Formula	Space group	Case	Method	Remark	Result
Pt2Bi3Se	P-3m1	-	r2SCAN+rVV10	-	crystallographic density D_x 11.98 g/cm3; E_compound − E_competing phases 47 meV atom⁻¹; cohesive energy E_c 4.05 eV/atom; D(E_F) 0.38 per eV per atom
Co2Hf3Si3 (010)	Cmcm	-	r²SCAN	-	surface energy per unit area 2.00 J m-2
Ca2Ga2O5	Ima2	neutral O vacancy, O-rich	r²SCAN	-	E_form 4.47 eV
AgIn	Pnma	(211) surface	r²SCAN	perhaps lowered by a distortion	surface energy per unit area 0.57 J m-2
Cs2LiO4V	Cmc21	-	the study of doping limits (r2SCAN, against HSE06's band edges)	-	E_CBM − E_pin for n-type doping 0.00 eV
Pd2Pt3Sr (30-31)	P6/mmm	-	r²SCAN	-	E_vac − E_F 4.24 eV
hP12-tungsten diboride (10-12)	P63/mmc	-	PBEsol	-	E_vac − E_F 4.80 eV
AlIn2N3	Cmc21	nitrogen vacancy	r2SCAN, against HSE06's band edges	-	distance of the deepest charge transition level from the closer band edge 0.47 eV
BiPd12Y3	P4/mmm	-	r²SCAN	-	atomic volume 17.2 Å³/atom
O32SbV8Y7 (100)	I-4	-	r²SCAN	perhaps lowered by a distortion	surface energy per unit area 1.31 J m-2
beta-diniobium nitride	P-31m	-	PBEsol	-	net magnetization 0.00 μB per atom
Ca16Ge15O48Si (121)	P-1	-	r²SCAN	-	surface energy per unit area 1.34 J m-2
CuHg2AlS4	I-42m	-	HSE06	-	calculated energy gap 1.48 eV
CuOZr3 (130)	Cmcm	-	r²SCAN	-	E_vac − E_F 3.65 eV
Ba2C3Cs2O9	I213	-	DD-r2SCANH with spin-orbit coupling	-	calculated energy gap 8.62 eV
yttrium sesquiselenide (Y2Se3)	R-3m	-	r2SCAN+D4	-	calculated energy gap 2.16 eV